When the (Mo_Pt + Pt_Mo) defect complex in AuCd-type MoPt (charge: 0) is calculated with r2SCAN, the antisite pair formation energy (nearby sites) is 1.04 eV.

We ran r2SCAN on the (0001) facet of Co₃InSnS₂ (R3̄m) (top layer a half layer of In, then S) and found that its azimuthally averaged tensile surface stress is 1.2 N/m.

We ran r2SCAN with HSE06 band edges on an O-site vacancy in Ca₂Zr₃O₈ (C2/m) (site 4i at 0.4 0 0.57) (remark: further charges may be stable) and found that its E_ZPL (hole capture, initial charge +1) is 3.48 eV, its Franck-Condon shift d_FC for capture of a hole by a center of charge +1 is 1.19 eV, its average phonon energy for hole capture in charge state +1 is 51 meV, its S (Huang–Rhys, lower bound) for h⁺ capture at q = +1 is 23.4, its classical barrier ΔE_b for non-radiative hole capture in the +1 charge state is 1.12 eV and its PL peak position for radiative hole capture by the +1 charge state is 2.30 eV.

We ran r2SCAN with HSE06 band edges on substitutional Sb on the Ge site in Al₄GeO₈ (C2/m) and found that its emission FWHM at 300 K for hole capture in charge state -1 is 0.82 eV.